DFT results

Calculations on an ordered monolayer of the thiol C11H24S (R-SH → RS* + ½ H2, R = undecyl) on bare (111)-oriented rhodium surface (surface density 5.36 molecules per nm², 1 in each cell) with rev-vdW-DF2 (remark: this kind of calculation missed its lab check) yield a height of the monolayer's topmost atom above that of the uncoated surface, excluding hydrogen atoms of 16.0 Å.
With r2SCAN on r2SCAN+rVV10 geometries, we obtain for a surface Al atom (bonded to 4 O, and to Cl of the adsorbate; 1.0 Å below the adsorbate-free surface's top heavy atom) beside intact adsorbed BCl3 on bare non-crystalline Al2O3 (adsorption density 0.90 nm⁻²) (remark: one small patch, and a learned potential made the glass; at best metastable, as a reacted form is lower; a bond of the surface opens) a Bader atomic charge q(Al) in the electronic ground state of 2.48 e and a Bader charge on Al in the core-hole state, including the charge of the hole of 2.86 e.
With r²SCAN, we obtain for SnO2 in P42/mnm (rutile structure, shear on the (010) plane in the [001] direction, remaining stresses relaxed to zero) (remark: not checked against measurements; another distortion may set in much earlier) an engineering shear strain at peak shear stress of 43.8 %.
With GGA-PBEsol, we obtain for the W monomer on a monolayer of Ru strained pseudomorphically to Pt(111) (remark: the added element's arrangement is assumed) a nearest Ru neighbor distance in the transition-state geometry of the most favorable hop of 2.25 Å, a hTS of the easiest hop (zero at the clean surface's outermost atom) of 1.55 Å, a Bader partial charge at the lowest-barrier hop's transition state of 0.51 e and an abs(μ_spin) on the adatom (Hirshfeld, easiest-hop saddle) of 0.00 Bohr magnetons.
With RPBE//rev-vdW-DF2, we obtain for the dissociation of adsorbed CH3OH into adsorbed CH3O and H on PF3-precovered Mo(110) (3.6 PF3 per nm²) (lateral cell area: 1.12 nm²) (remark: any barrier to entering the layer is left out) a transition-state level on the energy profile, with the gas-phase reactant as zero of -0.01 eV.
Calculations on the reaction Cu* + Cl* + 2 PMe3(g) → Cu vacancy + CuCl(PMe3)2(g) at a top Cu atom (originally bonded to 3 Cl) on CuCl(110) (1.60 nm² cell) with HSE06-D3(BJ)//r2SCAN+rVV10 (remark: not checked against measurements; the whole slab distorted, so it may not be the real surface) yield an energy of the overall reaction per atom removed of -0.24 eV.
Calculations on the gas-phase dissociative electron attachment e⁻ + P(SMe)3 → P(SMe)2 + SMe⁻ with B2GP-PLYP-D3(BJ)//ωB97X-D3(BJ) (remark: not checked against measurements) yield a thermochemical threshold at 0 K of 0.85 eV.
With HSE06 ΔSCF on r2SCAN geometries, we obtain for a Ga atom (neighbours O at 1.85, 1.87, 2.00 and 2.30 Å; H at 1.58 Å; nearest metal Ga at 3.00 Å; 1.58 Å from the defect) at an O vacancy holding two H (charge 0; as two H on metals; the missing O was bonded to 3 Ga; nearest metals Ga at 1.8 Å, Ga at 1.9 Å, Ga at 2.0 Å, Ga at 2.8 Å and Ga at 3.2 Å) in amorphous Ga2O3 (remark: not checked against measurements; a learned potential made the glass) a gallium 2p core-level binding energy minus its mean value in the film without defects of -0.19 eV.
With PBE0-D3(BJ) on r2SCAN+rVV10 geometries, we obtain for one triplet O2 molecule in a-TiO2 (most stable site in a single supercell, center 2.49 Å from the nearest unperturbed host atom, shortest guest–host distance d(O–O) = 2.69 Å) (remark: not checked against measurements; a learned potential made the glass; the search can miss sites where the gas takes an electron or reacts) a binding energy of the dissolved species in the host (free gas as zero, negative if bound) of 0.21 eV.
Calculations on the band of the O-H stretch of OH bonded to two Hf (the lower in wavenumber of 2 such; one mode per cell) at the reacting site after the step O-H* + O-MoO2Cl* → (O)2MoO2* + HCl (earlier: MoO2Cl2 binds at O-H and loses Cl as HCl) on hydroxylated m-HfO2(001) surface at a bridging OH coverage of 7.6 nm⁻² (A_cell = 1.1 nm²) with GGA-PBEsol (remark: such values missed their lab check in r2SCAN+rVV10; the product may have lower forms) yield a harmonic vibrational wavenumber ν̃ of 3697 cm⁻¹.
Calculations on a Zn atom (bonded to 4 O at 1.90 to 1.98 Å) in amorphous Ga-Zn oxide (Ga:Zn = 1:5) (defect-free, quenched sample 6) with r2SCAN with semicore states (remark: such values missed their lab check; a learned potential made the glass) yield a C_Q(⁶⁷Zn) of -17.8 MHz.
With PBEsol on HSE06 geometries, we obtain for interstitial H (charge -1; 2.4 Å into the amorphous SiO2 from the interface; nearest its centre are H at 0.0 Å, H at 0.7 Å and O at 2.4 Å) in a stack of SiO2-on-silicon system with (111) substrate orientation (remark: atoms' shifts narrowly missed their lab check; one small model of the interface; a bond of the stack has broken) an initial-state O 1s XPS shift produced by the defect at a single atomic site 2.4 Å from its center of -0.29 eV, an initial-state O 1s XPS shift produced by the defect at a single atomic site 2.6 Å from its center of -0.29 eV, an initial-state O 1s XPS shift produced by the defect at a single atomic site 2.8 Å from its center of -0.22 eV, an initial-state Si 2p XPS shift produced by the defect at a single atomic site 2.8 Å from its center of -0.25 eV, an initial-state O 1s XPS shift produced by the defect at a single atomic site 2.9 Å from its center of -0.22 eV and a defect-induced initial-state O 1s binding-energy shift for one atom 3.1 Å from the defect center (lower-valued of 2 site types at that distance) of -0.30 eV.
With r2SCAN+rVV10, we obtain for a Ga adatom on Fe(100) (remark: this method missed its lab check on metal adatoms) an adatom binding energy relative to the free atom (negative = bound) of -3.710 eV.
Calculations on the reaction SnCl2(g) → SnCl2* (addition to dangling bonds; the Sn atom bridges the two sites) at neighbouring atoms of two dimers in one row (bare Ge and bare Ge) on bare germanium (001) wafer surface, 2×1 reconstructed (lateral cell area of 2.56 nm²) with rev-vdW-DF2//r2SCAN+rVV10 (remark: r2SCAN+rVV10 missed its lab check on barriers; a barrierless path may exist; a lower path may exist; other bonds change too; the saddle may be that of another motion) yield a reverse activation barrier Ea(rev) of 0.43 eV.
Calculations on an O atom (bonded to 2 In and 2 Ga at 1.85 to 2.36 Å) in amorphous phase of In-Ga-Zn-O with 1:2:1 cation stoichiometry (undefected host, quenched structure no. 5) with r2SCAN with semicore states (remark: such values missed their lab check; a learned potential made the glass) yield a nuclear quadrupole coupling constant C_Q of ¹⁷O of -2.10 MHz.
Calculations on Zr-substituted wurtzite ZnO (cation-site fraction 2.08%) with compensating cation vacancies (cation-site fraction 2.08%) (zero pressure, one Zn46ZrO48 SQS) with r²SCAN (remark: not checked against measurements) yield a kt2 (electromechanical coupling) of 8.6 %.